We ran transition-state theory on HSE06-D3(BJ)//r2SCAN+rVV10 on the reaction Mo(CO)6 → Mo(CO)5* + CO on amorphous HfO2 surface with 6.7 F atoms per nm² (supercell area 1.19 nm², p_gas = 10 Pa) (remark: not checked against measurements; one patch of a glass that a learned potential made; the slab has a lower form) and found that its Arrhenius activation energy of desorption of the gaseous product (250 °C) is 0.27 eV and its log10 of the rate constant of desorption of the gaseous product in s⁻¹ (250 °C) is 12.8.